Simulation summary

Task: estimate the PBEsol result for Pb2HfTiO6 (space group P4mm, tetragonal).
Answer: formation energy -2.52 eV/atom

Q: What does rev-vdW-DF2 give for AlBN2 (space group Amm2)?
A: The formation energy is -0.92 eV/atom.

Task: estimate the rSCAN result for NbPBr (space group P-6m2) (remark: doubtful: it includes the strain energy of another functional's geometry).
Answer: formation energy -0.51 eV/atom

Q: What does r2SCAN give for Cd3S2Se (space group Cm)?
A: The formation energy is -0.78 eV/atom.

Task: estimate the r2SCAN result for Mg2ZrTiO6 (space group I4/m) (remark: doubtful: it includes the strain energy of another functional's geometry).
Answer: formation energy -3.02 eV/atom

Q: What does MACE-MPA-0+D3(BJ) (machine-learned potential) give for Ba2YBiO6 (space group P4/mmm)?
A: The formation energy is -2.61 eV/atom.

Q: What does PBE give for GaGeSbTe4 (space group I-4m2, tetragonal)?
A: The formation energy is -0.02 eV/atom.

Q: What does MACE-MPA-0 (machine-learned potential) give for ScYO3 (space group R32, rhombohedral)?
A: The formation energy is -3.64 eV/atom.

Q: What does PBE give for TiNb2CN2 (space group I4mm, tetragonal)?
A: The formation energy is -1.11 eV/atom.

Q: What does PET-MAD-S 1.6 (machine-learned potential) give for PbHgSe2 (space group R-3m)?
A: The formation energy is -0.39 eV/atom.

Task: estimate the PBEsol result for ordered In0.4Ga0.6As (space group R3m, rhombohedral).
Answer: formation energy -0.24 eV/atom

Q: What does WC give for CaAl2S4 (space group Fd-3m)?
A: The formation energy is -1.32 eV/atom.